Calculated properties

When chlorotrimethylsilane adsorbed on methylated amorphous SiO2 as a model for SiOCH, with 2.8 Si–CH3 nm⁻² and 1.4 OH nm⁻² (slab cell with a surface area of 1.45 nm²) is calculated with transition-state theory on optB88-vdW//r2SCAN+rVV10 (remark: not checked against measurements; one patch of a glass that a learned potential made; the slab may have a lower form), the Arrhenius activation energy of molecular desorption (250 °C) is 0.67 eV, the log10 of the rate constant of molecular desorption in s⁻¹ (150 °C) is 8.2, the log10 of the rate constant of molecular desorption in s⁻¹ (250 °C) is 9.8, the log10 of the rate constant of molecular desorption in s⁻¹ (350 °C) is 10.8 and the log10 of the rate constant of molecular desorption in s⁻¹ (450 °C) is 11.5.
When tricarbonyl(1,3-cyclohexadiene)ruthenium adsorbed on β-Si3N4(0001) with 6.0 OH and 6.0 NH per nm² (1.50 nm² cell) is calculated with transition-state theory on optB88-vdW//r2SCAN+rVV10 (remark: not checked against measurements; the slab has a lower form), the Arrhenius activation energy of molecular desorption (250 °C) is 0.66 eV, the log10 of the rate constant of molecular desorption in s⁻¹ (150 °C) is 10.1, the log10 of the rate constant of molecular desorption in s⁻¹ (250 °C) is 11.6 and the log10 of the rate constant of molecular desorption in s⁻¹ (350 °C) is 12.6.
When bis(ethylcyclopentadienyl)ruthenium adsorbed on a full inhibitor layer of trichloro(propyl)silane (bound by Si(nPr)Cl3 → SiC3H7Cl* + 2 Cl*; 1.3 per nm²), less one molecule per cell, on clean (0001) facet of Ru (slab cell with a surface area of 1.57 nm²) is calculated with transition-state theory on rev-vdW-DF2//r2SCAN+rVV10 (remark: not checked against measurements; with estimated vibrations), the Arrhenius activation energy of molecular desorption (250 °C) is 2.63 eV, the log10 of the rate constant of molecular desorption in s⁻¹ (150 °C) is -12.9, the log10 of the rate constant of molecular desorption in s⁻¹ (250 °C) is -6.8 and the log10 of the rate constant of molecular desorption in s⁻¹ (350 °C) is -2.8.
When C6H6 adsorbed on amorphous Al2O3 with 7.2×10¹⁴ OH/cm² (slab cell with a surface area of 1.11 nm²) is calculated with transition-state theory on HSE06-D3(BJ)//r2SCAN+rVV10 (remark: not checked against measurements; includes a surface proton's move; one patch of a glass that a learned potential made; the slab has a lower form), the Arrhenius activation energy of molecular desorption (250 °C) is 0.69 eV, the log10 of the rate constant of molecular desorption in s⁻¹ (150 °C) is 7.0, the log10 of the rate constant of molecular desorption in s⁻¹ (250 °C) is 8.5, the log10 of the rate constant of molecular desorption in s⁻¹ (350 °C) is 9.6 and the log10 of the rate constant of molecular desorption in s⁻¹ (450 °C) is 10.3.
When MoF6 adsorbed on bare TiN(100) (1.16 nm² cell) is calculated with transition-state theory on optB88-vdW//r2SCAN+rVV10 (remark: not checked against measurements; a structure isn't fully relaxed), the Arrhenius activation energy of molecular desorption (250 °C) is 4.25 eV, the log10 of the rate constant of molecular desorption in s⁻¹ (150 °C) is -32.5, the log10 of the rate constant of molecular desorption in s⁻¹ (250 °C) is -22.8, the log10 of the rate constant of molecular desorption in s⁻¹ (350 °C) is -16.2 and the log10 of the rate constant of molecular desorption in s⁻¹ (450 °C) is -11.5.
We ran transition-state theory on optB88-vdW//r2SCAN+rVV10 on tetrakis(tert-butoxo)hafnium adsorbed on a full inhibitor layer of bis(dimethylamino)dimethylsilane (bound by SiMe2(NMe2)2 + H* → SiC4H12N* + C2H7N; 1.7 per nm²) on amorphous HfO2 with 6.7 OH per nm² (1.19 nm² cell) (remark: not checked against measurements; crowded by its periodic images; one patch of a glass that a learned potential made; with estimated vibrations) and found that its Arrhenius activation energy of molecular desorption (250 °C) is 1.45 eV, its log10 of the rate constant of molecular desorption in s⁻¹ (150 °C) is 3.6, its log10 of the rate constant of molecular desorption in s⁻¹ (250 °C) is 6.9 and its log10 of the rate constant of molecular desorption in s⁻¹ (350 °C) is 9.1.
We ran transition-state theory on optB88-vdW//r2SCAN+rVV10 on bis(acetylacetonato)dioxomolybdenum adsorbed on a full inhibitor layer of acetylacetone (enol) (bound by Hacac → C5H7O2* + ½ H2; 3.3 per nm²), less one molecule per cell, on clean (110) facet of Mo (slab cell with a surface area of 1.54 nm²) (remark: not checked against measurements; the inhibitors move aside, over an unknown barrier; with estimated vibrations) and found that its Arrhenius activation energy of molecular desorption (250 °C) is 2.54 eV, its log10 of the rate constant of molecular desorption in s⁻¹ (150 °C) is -8.1, its log10 of the rate constant of molecular desorption in s⁻¹ (250 °C) is -2.3 and its log10 of the rate constant of molecular desorption in s⁻¹ (350 °C) is 1.6.
We ran transition-state theory on r2SCAN+rVV10 on MoO2Cl2 adsorbed on a full inhibitor layer of (dimethylamino)trimethylsilane (bound by SiMe3(NMe2) → SiC5H14N* + ½ H2; 2.0 per nm²), less one molecule per cell, on clean (110) facet of W (slab cell with a surface area of 1.48 nm²) (remark: not checked against measurements; the adsorbed precursor has a lower state, perhaps behind a barrier; with estimated vibrations) and found that its Arrhenius activation energy of molecular desorption (400 °C) is 5.00 eV, its log10 of the prefactor of molecular desorption in s⁻¹ (400 °C) is 18.0, its log10 of the rate constant of molecular desorption in s⁻¹ (250 °C) is -30.2, its log10 of the rate constant of molecular desorption in s⁻¹ (400 °C) is -19.4 and its log10 of the rate constant of molecular desorption in s⁻¹ (550 °C) is -12.6.